DFT results

- iron hafnium fluoride Fe2HfF8 (space group #121): r2SCAN+U and HSE06 highest polar longitudinal optical phonon frequency 598 1/cm
- copper zirconium fluoride Cu2ZrF8 (space group #23): r2SCAN and HSE06 highest polar longitudinal optical phonon frequency 620 1/cm
- antifluorite Rb2O (space group Fm-3m): r2SCAN and r2SCAN+rVV10 highest polar longitudinal optical phonon frequency 314 1/cm
- SrCaAl2Si2N6 (space group #1): DFT-r2SCAN highest polar longitudinal optical phonon frequency 1043 1/cm
- WOF3 (space group #19): r2SCAN+U and HSE06 highest polar longitudinal optical phonon frequency 927 1/cm
- Cu3(AsO4)2 (space group #2): r2SCAN and HSE06 highest polar longitudinal optical phonon frequency 936 1/cm
- strontium indium iridium oxide Sr2InIrO6 (space group #12): PBEsol+U highest polar longitudinal optical phonon frequency 697 1/cm
- inverse spinel NiGa2O4 (space group #74): r2SCAN+U and HSE06 highest polar longitudinal optical phonon frequency 728 1/cm
- Pb3O2Br2 (space group #62): r2SCAN and r2SCAN+rVV10 highest polar longitudinal optical phonon frequency 496 1/cm
- zinc indium fluoride ZnInF4 (space group #1): DFT-r2SCAN highest polar longitudinal optical phonon frequency 542 1/cm
- calcium lanthanum telluride CaLa2Te4 (space group #122): r2SCAN and r2SCAN+rVV10 highest polar longitudinal optical phonon frequency 190 1/cm
- Nd(HCO2)3 (space group #160): DFT-r2SCAN highest polar longitudinal optical phonon frequency 3041 1/cm